Computed values

r2SCAN+U run on Mg3MnO4 (100) (I4/mmm, No. 139) finished: ΔE_ads(H2O) at a metal/metalloid cation site = -0.65 eV, ΔE_ads(NH3) at a metal/metalloid cation site = -0.64 eV, adsorption energy difference (H2O minus NH3) at a metal or metalloid cation site = -0.02 eV
r2SCAN meta-GGA run on Ba2HfO4 (001) (I4/mmm, No. 139) (remark: with the H2O split) finished: ΔE_ads(H2O) at a metal/metalloid cation site = -1.40 eV, adsorption energy difference (H2O minus NH3) at a metal or metalloid cation site = -0.84 eV
r2SCAN meta-GGA run on Ba2TaO5 (001) (Pnma, No. 62) finished: ΔE_ads(H2O) at a metal/metalloid cation site = -0.87 eV, ΔE_ads(CO) at a metal/metalloid cation site = -0.26 eV, adsorption energy difference (CO minus H2O) at a metal or metalloid cation site = 0.61 eV
r2SCAN+U run on zirconium vanadate (100) (Pa-3, No. 205), on: cation finished: ΔE_ads(H2O) at a metal/metalloid cation site = -1.02 eV, ΔE_ads(NH3) at a metal/metalloid cation site = -1.34 eV, adsorption energy difference (H2O minus NH3) at a metal or metalloid cation site = 0.32 eV
r2SCAN+U with 0 eV on Ni and 0 eV on W run on NiWO4 (P2/c), (010) surface, on: cation, u: Ni 0 W 0 finished: ΔE_ads(H2O) at a metal/metalloid cation site = -0.99 eV, ΔE_ads(NH3) at a metal/metalloid cation site = -1.26 eV, adsorption energy difference (H2O minus NH3) at a metal or metalloid cation site = 0.26 eV
r2SCAN meta-GGA run on barium magnesium tantalate (01-12) (P-3m1, No. 164) finished: ΔE_ads(H2O) at a metal/metalloid cation site = -0.99 eV, ΔE_ads(CO) at a metal/metalloid cation site = -0.33 eV, adsorption energy difference (CO minus H2O) at a metal or metalloid cation site = 0.65 eV
r2SCAN+U run on Sr3Co2O6 (010) (C2/c, No. 15), on: cation (remark: with the H2O split) finished: ΔE_ads(H2O) at a metal/metalloid cation site = -1.86 eV
r2SCAN+U run on YVO3 (Pnma), (100) surface, on: cation (remark: with the H2O split) finished: ΔE_ads(H2O) at a metal/metalloid cation site = -2.14 eV, adsorption energy difference (CO minus H2O) at a metal or metalloid cation site = 1.33 eV
r2SCAN+U run on bismuth chromite (100) (Pnma, No. 62) (remark: with the H2O split) finished: ΔE_ads(H2O) at a metal/metalloid cation site = -1.33 eV, adsorption energy difference (H2O minus NH3) at a metal or metalloid cation site = -0.12 eV
r2SCAN+U run on LaFeTeO6 (10-12) (P-31c, No. 163) (remark: with the H2O split) finished: ΔE_ads(H2O) at a metal/metalloid cation site = -1.35 eV, adsorption energy difference (H2O minus NH3) at a metal or metalloid cation site = -0.12 eV
r2SCAN+U run on In2V2O7 (C2/m), (010) surface finished: ΔE_ads(H2O) at a metal/metalloid cation site = -0.63 eV
r2SCAN meta-GGA run on Ba2ZnUO6 (Fm-3m), (110) surface (remark: with the H2O split) finished: ΔE_ads(H2O) at a metal/metalloid cation site = -1.33 eV, adsorption energy difference (H2O minus NH3) at a metal or metalloid cation site = -0.60 eV